Computed values

| Crystal | System | Method | Remark | Fermi contact term of the ¹H hyperfine interaction [MHz] | ¹H HFCC (smallest-magnitude principal component) [MHz] | Intermediate-magnitude principal value of the ¹H hyperfine tensor [MHz] | A_max(¹H) (hyperfine principal value of largest magnitude) [MHz] |
|---|---|---|---|---|---|---|---|
| InGaZnO4 (amorphous, quench rate = 3 K/ps) | H atom (neighbours Ga at 1.68 Å (which has 4 O), Ga at 1.93 Å (3 O); nearest O at 2.58 and 2.60 Å) at an O vacancy holding one H (charge 0; as H on metal; the missing O was bonded to 3 Ga; nearest metals Ga at 1.7 Å, Ga at 1.9 Å, Ga at 2.2 Å, Ga at 3.0 Å and Zn at 3.4 Å) | r²SCAN | not checked against measurements; a learned potential made the glass; this form is never the stable one in HSE06 | 168 | 159 | 159 | 185 |